Computed values

Crystal	Case	Method	Remark	Harmonic vibrational frequency (intensity-weighted average) [1/cm]
(101) surface of α-cristobalite SiO2 with 4.9 Q³ silanols/nm²	band of the bend of OH bonded to Si (mixed with the Si-O stretch of OH bonded to Si; 2 modes per cell) at the reacting site after the step O-MoCl4* + H2O → O-MoCl3(OH)* + HCl (earlier: MoCl5 binds at O-H and loses Cl as HCl), cell area 1.6 nm²	rev-vdW-DF2	such values missed their lab check in r2SCAN+rVV10; the product may have lower forms	982